DFT results

## PtCuWV (Pmmm)
GGA-PBEsol results
bulk modulus: 256 GPa